the aqueous conversion of [Hg(C2H7NO)2]²⁺ (roughly seesaw, singlet, ligand bound by 2 alcohol OH and 2 amine N, protonated at coordinated alcohol O ×2) to [Hg(C2H7NO)2(H2O)]²⁺ (seesaw, singlet, ligand bound by 1 alcohol OH and 2 amine N, protonated at alcohol O and coordinated alcohol O) (balanced by liquid water; ligand, in any protonation state: ethanolamine) was studied in r²SCAN-D4/SMD//B3LYP-D4 with no outer waters (remark: not checked against measurements), where its standard Gibbs energy difference (products − reactants) at 25 °C equals 11.1 kJ mol⁻¹.
Within PBE0-D3(BJ)/SMD//B3LYP-D4 with no outer waters, the aqueous conversion of [Fe(C6H5O2)(H2O)4]⁺ (octahedral, quintet, ligand bound by 1 phenolic O and 1 phenolic OH, protonated at coordinated phenolic O) to [Fe(C6H5O2)(H2O)3]⁺ (trigonal bipyramidal, quintet, ligand bound by 1 phenolic O and 1 phenolic OH, protonated at coordinated phenolic O) (balanced by liquid water; ligand, in any protonation state: catecholate) (remark: not checked against measurements) is found to have a standard Gibbs energy difference (products − reactants) at 25 °C of 9.0 kJ mol⁻¹.
Within r²SCAN-D4/SMD//B3LYP-D4 with no outer waters, the aqueous conversion of [V(C2O4)(H2O)4]⁺ (octahedral, triplet, ligand bound by 2 carboxyl O) to [V(C2O4)(H2O)5]⁺ (capped trigonal prismatic, triplet, ligand bound by 2 carboxyl O) (balanced by liquid water; ligand, in any protonation state: oxalate) (remark: not checked against measurements) is found to have a standard Gibbs energy difference (products − reactants) at 25 °C of 13.2 kJ mol⁻¹.
Within PBE0-D3(BJ)/SMD//B3LYP-D4 with no outer waters, the aqueous conversion of [Ru(C3H2O4)2(OH)(H2O)]²⁻ (octahedral, doublet, ligand bound by 4 carboxyl O) to [Ru(C3H2O4)2(OH)(H2O)2]²⁻ (octahedral, doublet, ligand bound by 3 carboxyl O) (balanced by liquid water; ligand, in any protonation state: malonate) (remark: not checked against measurements) is found to have a standard Gibbs energy difference (products − reactants) at 25 °C of 23.9 kJ mol⁻¹.
Within LC-ωPBE-D3(BJ)/SMD//B3LYP-D4 with no outer waters, the aqueous conversion of [Sb(C6H4O7)(H2O)2]⁻ (roughly square pyramidal, singlet, ligand bound by 1 alcohol O and 2 carboxyl O) to [Sb(C6H5O7)(OH)]⁻ (seesaw, singlet, ligand bound by 1 alcohol O and 2 carboxyl O, protonated at carboxyl O) (balanced by liquid water; ligand, in any protonation state: citrate) (remark: not checked against measurements) is found to have a standard Gibbs energy difference (products − reactants) at 25 °C of -11.2 kJ mol⁻¹.
the aqueous conversion of [Hf(C6H10NO4)(OH)(H2O)2] (distorted capped trigonal prismatic, singlet, ligand bound by 2 alcohol O, 1 amine N and 1 carboxyl O) to [Hf(C6H10NO4)(OH)(H2O)] (octahedral, singlet, ligand bound by 2 alcohol O, 1 amine N and 1 carboxyl O) (balanced by liquid water; ligand, in any protonation state: bicinate) was studied in PBE0-D3(BJ)/SMD//B3LYP-D4 with no outer waters (remark: not checked against measurements), where its standard Gibbs energy difference (products − reactants) at 25 °C equals -9.0 kJ mol⁻¹.
Within ωB97M-V/SMD//B3LYP-D4 with no outer waters, the aqueous conversion of [Ca(C2O4)(OH)(H2O)6]⁻ (distorted dodecahedral, singlet, ligand bound by 1 carboxyl O) to [Ca(C2O4)(OH)(H2O)5]⁻ (capped trigonal prismatic, singlet, ligand bound by 1 carboxyl O) (balanced by liquid water; ligand, in any protonation state: oxalate) (remark: not checked against measurements) is found to have a standard Gibbs energy difference (products − reactants) at 25 °C of -2.4 kJ mol⁻¹.
Within LC-ωPBE-D3(BJ)/SMD//B3LYP-D4 with no outer waters, the aqueous conversion of [Y(SO4)2(H2O)7]⁻ (capped square antiprismatic, singlet, ligand bound by 2 sulfuryl O) to [Y(SO4)2(H2O)6]⁻ (dodecahedral, singlet, ligand bound by 2 sulfuryl O) (balanced by liquid water; ligand, in any protonation state: sulfate) (remark: not checked against measurements) is found to have a standard Gibbs energy difference (products − reactants) at 25 °C of -8.0 kJ mol⁻¹.
the aqueous conversion of [Mo(C6H4O2)(OH)2(H2O)2] (distorted octahedral, triplet, ligand bound by 2 phenolic O) to [MoO(C6H4O2)(H2O)3] (octahedral, singlet, ligand bound by 2 phenolic O) (balanced by liquid water; ligand, in any protonation state: catecholate) was studied in LC-ωPBE-D3(BJ)/SMD//B3LYP-D4 with no outer waters (remark: not checked against measurements), where its standard Gibbs energy difference (products − reactants) at 25 °C equals 30.8 kJ mol⁻¹.
Within LC-ωPBE-D3(BJ)/SMD//B3LYP-D4 with no outer waters, the aqueous conversion of [TaO(C5H7O2)2(OH)] (distorted octahedral, singlet, ligand bound by 4 carbonyl O) to [Ta(C5H7O2)2(OH)3] (capped octahedral, singlet, ligand bound by 4 carbonyl O) (balanced by liquid water; ligand, in any protonation state: acetylacetonate) (remark: not checked against measurements) is found to have a standard Gibbs energy difference (products − reactants) at 25 °C of 25.5 kJ mol⁻¹.
the aqueous conversion of [Co(CH2N5)(CH3N5)(OH)(H2O)3]⁺ (octahedral, singlet, ligand bound by 2 ring N, protonated at ring N) to [Co(CH2N5)2(H2O)4]⁺ (octahedral, singlet, ligand bound by 2 ring N) (balanced by liquid water; ligand, in any protonation state: 5-aminotetrazolate) was studied in LC-ωPBE-D3(BJ)/SMD//B3LYP-D4 with no outer waters (remark: not checked against measurements), where its standard Gibbs energy difference (products − reactants) at 25 °C equals 24.5 kJ mol⁻¹.
the aqueous conversion of [Cr(C3H3O4)(H2O)4]²⁺ (octahedral, quartet, ligand bound by 2 carboxyl O, protonated at carboxyl O) to [Cr(C3H3O4)(H2O)5]²⁺ (octahedral, quartet, ligand bound by 1 carboxyl O, protonated at carboxyl O) (balanced by liquid water; ligand, in any protonation state: malonate) was studied in LC-ωPBE-D3(BJ)/SMD//B3LYP-D4 with no outer waters (remark: not checked against measurements), where its standard Gibbs energy difference (products − reactants) at 25 °C equals 0.7 kJ mol⁻¹.
Within ωB97M-V/SMD//B3LYP-D4 with 12 explicit outer waters and a learned potential's vibrations, the aqueous conversion of [Ce(CHO2)(H2O)7]²⁺ (dodecahedral, doublet, ligand bound by 1 carboxyl O) to [Ce(CHO2)(H2O)7]²⁺ (square antiprismatic, doublet, ligand bound by 1 carboxyl O) (ligand, in any protonation state: formate) (remark: not checked against measurements; unsure by about 10 kJ/mol) is found to have a standard Gibbs energy difference (products − reactants) at 25 °C of 9.0 kJ mol⁻¹.
Within ωB97M-V/SMD//B3LYP-D4 with 12 explicit outer waters and a learned potential's vibrations, the aqueous conversion of [Co(C4H5O6)(H2O)4]²⁺ (octahedral, singlet, ligand bound by 1 alcohol OH and 1 carboxyl O, protonated at alcohol O, carboxyl O and coordinated alcohol O) to [Co(C4H5O6)(H2O)5]²⁺ (octahedral, singlet, ligand bound by 1 carboxyl O, protonated at alcohol O ×2 and carboxyl O) (balanced by liquid water; ligand, in any protonation state: L-tartrate) (remark: not checked against measurements; unsure by about 10 kJ/mol) is found to have a standard Gibbs energy difference (products − reactants) at 25 °C of 26.0 kJ mol⁻¹.
the aqueous conversion of [Fe(C7H5O2)(H2O)5]²⁺ (octahedral, sextet, ligand bound by 1 carboxyl O) to [Fe(C7H6O2)(OH)(H2O)4]²⁺ (octahedral, sextet, ligand bound by 1 carboxyl O, protonated at carboxyl O) (balanced by liquid water; ligand, in any protonation state: benzoate) was studied in LC-ωPBE-D3(BJ)/SMD//B3LYP-D4 with no outer waters (remark: not checked against measurements), where its standard Gibbs energy difference (products − reactants) at 25 °C equals 1.4 kJ mol⁻¹.
the aqueous conversion of [AsO(C2H3O2)2(OH)2]⁻ (trigonal bipyramidal, singlet, ligand bound by 2 carboxyl O) to [As(C2H3O2)2(OH)4]⁻ (octahedral, singlet, ligand bound by 2 carboxyl O) (balanced by liquid water; ligand, in any protonation state: acetate) was studied in ωB97M-V/SMD//B3LYP-D4 with no outer waters (remark: not checked against measurements), where its standard Gibbs energy difference (products − reactants) at 25 °C equals 1.7 kJ mol⁻¹.
Within PBE0-D3(BJ)/SMD//B3LYP-D4 with no outer waters, the aqueous conversion of [Mn(H2PO4)(OH)(H2O)4]⁺ (octahedral, quintet, ligand bound by 1 phosphoryl O, protonated at phosphoryl O ×2) to [Mn(HPO4)(H2O)4]⁺ (octahedral, quintet, ligand bound by 2 phosphoryl O, protonated at phosphoryl O) (balanced by liquid water; ligand, in any protonation state: phosphate) (remark: not checked against measurements) is found to have a standard Gibbs energy difference (products − reactants) at 25 °C of 6.7 kJ mol⁻¹.
Within ωB97M-V/SMD//B3LYP-D4 with 12 explicit outer waters and a learned potential's vibrations, the aqueous conversion of [Bi(H2PO4)2(H2O)4]⁺ (pentagonal pyramidal, singlet, ligand bound by 2 phosphoryl O, protonated at phosphoryl O ×4) to [Bi(H2PO4)2(H2O)6]⁺ (dodecahedral, singlet, ligand bound by 2 phosphoryl O, protonated at phosphoryl O ×4) (balanced by liquid water; ligand, in any protonation state: phosphate) (remark: not checked against measurements; unsure by about 10 kJ/mol) is found to have a standard Gibbs energy difference (products − reactants) at 25 °C of 3.0 kJ mol⁻¹.
the aqueous conversion of [VO2(C2H4O2)2(H2O)2]⁺ (distorted octahedral, singlet, ligand bound by 2 carboxyl O, protonated at carboxyl O ×2) to [VO2(C2H4O2)2(H2O)]⁺ (trigonal bipyramidal, singlet, ligand bound by 2 carboxyl O, protonated at carboxyl O ×2) (balanced by liquid water; ligand, in any protonation state: acetate) was studied in ωB97M-V/SMD//B3LYP-D4 with no outer waters (remark: not checked against measurements), where its standard Gibbs energy difference (products − reactants) at 25 °C equals 5.4 kJ mol⁻¹.
Within LC-ωPBE-D3(BJ)/SMD//B3LYP-D4 with no outer waters, the aqueous conversion of [Ge(C6H4NO2)(OH)3(H2O)] (distorted octahedral, singlet, ligand bound by 1 carboxyl O and 1 ring N) to [Ge(C6H4NO2)(OH)3] (trigonal bipyramidal, singlet, ligand bound by 1 carboxyl O and 1 ring N) (balanced by liquid water; ligand, in any protonation state: picolinate) (remark: not checked against measurements) is found to have a standard Gibbs energy difference (products − reactants) at 25 °C of -16.6 kJ mol⁻¹.
Within ωB97M-V/SMD//B3LYP-D4 with no outer waters, the aqueous conversion of [Ti(C3H5O3)(OH)(H2O)3]²⁺ (distorted octahedral, singlet, ligand bound by 1 alcohol O and 1 carboxyl O, protonated at carboxyl O) to [Ti(C3H5O3)(OH)(H2O)4]²⁺ (octahedral, singlet, ligand bound by 1 alcohol O, protonated at carboxyl O) (balanced by liquid water; ligand, in any protonation state: L-lactate) (remark: not checked against measurements) is found to have a standard Gibbs energy difference (products − reactants) at 25 °C of 8.6 kJ mol⁻¹.
the aqueous conversion of [Ga(NO3)3(H2O)3] (octahedral, singlet, ligand bound by 3 O) to [Ga(NO3)3(H2O)2] (octahedral, singlet, ligand bound by 4 O) (balanced by liquid water; ligand, in any protonation state: nitrate) was studied in ωB97M-V/SMD//B3LYP-D4 with no outer waters (remark: not checked against measurements), where its standard Gibbs energy difference (products − reactants) at 25 °C equals 5.1 kJ mol⁻¹.
the aqueous conversion of [Hf(C8H4O4)(OH)2(H2O)3] (distorted pentagonal bipyramidal, singlet, ligand bound by 2 carboxyl O) to [Hf(C8H5O4)(OH)3(H2O)2] (octahedral, singlet, ligand bound by 1 carboxyl O, protonated at carboxyl O) (balanced by liquid water; ligand, in any protonation state: phthalate) was studied in r²SCAN-D4/SMD//B3LYP-D4 with no outer waters (remark: not checked against measurements), where its standard Gibbs energy difference (products − reactants) at 25 °C equals -1.7 kJ mol⁻¹.
Within LC-ωPBE-D3(BJ)/SMD//B3LYP-D4 with no outer waters, the aqueous conversion of [Au(C2H3O2)(OH)(H2O)2]⁺ (square planar, singlet, ligand bound by 1 carboxyl O) to [Au(C2H4O2)(OH)2(H2O)]⁺ (square planar, singlet, ligand bound by 1 carboxyl O, protonated at carboxyl O) (balanced by liquid water; ligand, in any protonation state: acetate) (remark: not checked against measurements) is found to have a standard Gibbs energy difference (products − reactants) at 25 °C of -2.9 kJ mol⁻¹.